{"compound": "V₂Ti₂O₇", "space_group": "P1̄", "system": "(010)-oriented surface, 10.0-Å-thick slab", "method": "r²SCAN+rVV10", "largest spin moment on one atom [μB]": 1.582}